ZB GaAs, (110)-oriented surface, 18.3 Å film
functional: PBE+D3(BJ)
electron affinity: 4.27 eV
measured: electron affinity = 4.05 eV (single crystal, (110) face, cleaved surface)

tetragonal Cu1 In1 Te2 (space group P-4m2), 2D slab, 3 layers
functional: HSE06
electron affinity: 3.76 eV

wurtzite InN (space group P63mc), (11-20)-oriented surface, 5.3 Å film
functional: PBE+D4
electron affinity: 4.76 eV
measured: InN (P63mc): electron affinity = 5.8 eV

B1 N1, 2D slab
functional: r²SCAN
electron affinity: 0.81 eV

perovskite BaZrS3 (space group Pnma), (001) surface, 10.4 Å film
functional: PBE
electron affinity: 4.75 eV

orthorhombic Al1 Cl1 O1 (space group Pmmn), 2D slab, 1 layer
functional: PBEsol+D3
electron affinity: 1.75 eV

trigonal Ge1 Se6 Sn2 (space group P-31m), 2D slab, 1 layer
functional: LDA
electron affinity: 5.67 eV

tetragonal AgInSe2, (110)-oriented surface, 8.8 Å film
functional: HSEsol
electron affinity: 4.38 eV